First-principles data

At the DFT-r2SCAN level, BiMoO₄ (space group P2₁/c, no. 14) (temperature: 300) (remark: without scattering by spins) shows a lattice contribution to the thermal conductivity at 300 K, maximized over direction (Boltzmann equation, r2SCAN functional) of 3.21 W/(m K), an isotopically pure average lattice thermal conductivity at 300 K (r2SCAN, BTE) of 2.72 W/(m K), a r2SCAN phonon thermal conductivity in the a direction at 300 K from Boltzmann transport theory of 3.07 W/(m K), a BTE-calculated b-direction phonon thermal conductivity κ_ph at 300 K in r2SCAN of 2.85 W/(m K) and a lattice thermal conductivity κ_L in the c direction at 300 K from the phonon BTE with the r2SCAN functional of 2.15 W/(m K).